Calculated properties

| compound | space group | system | theory | remark | surface energy [J/m²] | experiment |
|---|---|---|---|---|---|---|
| W3Mo | Cmmm | (010) surface, 8.9 Å film | LDA | doubtful: it includes the strain energy of another functional's geometry | 3.53 | - |
| Mg2ZnO3 (10-10) surface | No. 164 | t_film = 10.3 Å | rigid-ion Morse (force field) | - | 2.78 | - |
| AlN (110) surface | No. 225 | t_film = 5.7 Å | PET-OMat-S (machine-learned potential) | - | 2.89 | - |
| HfTiSi2 | P21/m | (010) surface, 3.7 Å film | PBEsol | - | 2.14 | - |
| HfZr3 (0001) surface | No. 194 | t_film = 5.1 Å | PET-MAD-S 1.6 (machine-learned potential) | - | 1.70 | - |
| LuIn3 | Pm-3m | (111) surface, 10.3 Å film | MACE-MPA-0 (machine-learned potential) | - | 0.62 | - |
| HfSiO4 (110) surface | No. 141 | t_film = 9.4 Å | LDA | doubtful: it includes the strain energy of another functional's geometry | 1.74 | - |
| ε-Bi2O3 (001) surface | - | t_film = 8.4 Å | PBEsol | - | 0.99 | - |
| SiC | P63/mmc | (10-10) surface, 9.9 Å film | PET-OMat-S (machine-learned potential) | - | 2.61 | SiC (phase not stated): mean surface energy 2.8 J/m² (ceramic) |
| Na2CdPb (110) surface | No. 216 | t_film = 10.6 Å | LDA | doubtful: it includes the strain energy of another functional's geometry | 0.43 | - |
| petříčekite (CuSe2) | - | (100) slab, t_film = 9.9 Å | optB88-vdW | doubtful: it includes the strain energy of another functional's geometry | 0.56 | - |
| epsilon-FeSi (001) surface | - | t_film = 8.8 Å | PBE | doubtful: it includes the strain energy of another functional's geometry | 2.38 | - |
| FeCoB2 (010) surface | No. 26 | t_film = 7.8 Å | PBEsol | - | 3.52 | - |
| Ru2Ir (001) surface | No. 12 | t_film = 6.2 Å | PBE | - | 3.14 | - |
| NbBi (110) surface | No. 109 | t_film = 8.2 Å | r2SCAN | doubtful: it includes the strain energy of another functional's geometry | 0.80 | - |
| beta-MnB (001) surface | - | t_film = 8.2 Å | PBE | - | 3.25 | - |